DFT results

Q: What does r2SCAN+SOC give for the (110) surface of MgPdAuZn in #216 (thickness t = 11.1 Å)?
A: The work function Φ is 4.36 eV.